Formula  Case  Functional  Remark  Final-state energy, E$_{FS}$, with the bare neutral dangling bond and HF in the gas phase as the energy zero [eV]
a Si dangling bond (backed by three C) near the interface of SiO2 on 4H-SiC(1-100)  0.2 Å into the 4H-SiC from interface 1, total charge 0, reaction: Si• + HF → Si-F + H  HSE06  one path at one site in one model; the released atom ends up bonded, not free; the products have a lower arrangement; not checked against measurements  -0.21
dangling orbital on indium coordinated by two As and one O in the vicinity of the interface that HfO$_{2}$ forms with the In-terminated (001) surface of InAs  0.3 Å into the InAs from interface 1, the upper cation-terminated (001) face of InAs against HfO2, total charge 0, reaction: among the atoms of In• + HF, a step that breaks As-In and F-H and forms As-H  LC-ωPBE  one path at one site in one model; not checked against measurements  -0.69